Task: estimate the r²SCAN result for a Pd₄Au₃Zn(110) slab (P4/mmm) (remark: on the Pd2AuZn side of (110), next to Pd).
Answer: energy barrier for H₂S dissociation from the molecularly adsorbed state (r²SCAN) 0.23 eV, transition-state (TS) energy for H₂S splitting at the r2SCAN level -0.607 eV and r2SCAN energy of H₂S fragments coadsorbed on neighboring sites -1.45 eV

Q: What does r²SCAN give for a NiPt₃Si₄(012) slab (P2₁/m) (remark: on (012), nearest to Si)?
A: The energy barrier for H₂S dissociation from the molecularly adsorbed state (r²SCAN) is 0.02 eV and the transition-state (TS) energy for H₂S splitting at the r2SCAN level is -0.467 eV.

Q: What does r²SCAN give for a ZrPd₄Au₄(301) slab (I4/mmm) (remark: on (301), S nearest to Zr, H to Pd)?
A: The energy barrier for H₂S dissociation from the molecularly adsorbed state (r²SCAN) is 0.02 eV and the transition-state (TS) energy for H₂S splitting at the r2SCAN level is -0.798 eV.